[HSE06 on r²SCAN geometries] SiGe (F-43m) with B on 3.12% of the Si sites (7.3×10²⁰ cm⁻³), ordered alloy, periodic array of neutral dopants, at the undoped r2SCAN lattice, no spin-orbit coupling (remark: this method missed its lab check): optical m* (undoped host, RBA, same hole density p) = 0.323 m_e, unscreened plasma energy E_p for an equal density of holes in the frozen band structure of the undoped crystal = 1.77 eV